amorphous Al<sub>2</sub>O<sub>3</sub> surface with OH at an areal density of 7.2 nm⁻², surface Al atom (bonded to 4 O, and to N of the adsorbate; 1.5 Å below the adsorbate-free surface's top heavy atom) beside intact adsorbed NH, adsorbed at a surface density of 0.90 × 10¹⁴ per cm² / r2SCAN ΔSCF on r2SCAN+rVV10 geometries (remark: one small patch, and a learned potential made the glass; the surface is metastable, as it has a lower form; at best metastable, as a reacted form is lower; a bond of the surface opens) / core-level Al 2p3/2 binding-energy shift (relative to the substrate's own line): 0.74 eV / initial-state part of the Al 2p3/2 shift (relative to the substrate's own line): 0.36 eV / final-state (screening) part of the Al 2p3/2 shift (relative to the substrate's own line): 0.38 eV
bare AlN(10-10), surface Al atom (bonded to 3 N, and to O of the adsorbate; level with the adsorbate-free surface's top heavy atom) beside intact adsorbed HCOOH, coverage 1.08 per nm² / r2SCAN ΔSCF on r2SCAN+rVV10 geometries (remark: its lab check passed, but had no case like this; at best metastable, as a reacted form is lower) / core-level Al 2p3/2 binding-energy shift (relative to the substrate's own line): 0.55 eV / initial-state part of the Al 2p3/2 shift (relative to the substrate's own line): 0.23 eV / final-state (screening) part of the Al 2p3/2 shift (relative to the substrate's own line): 0.32 eV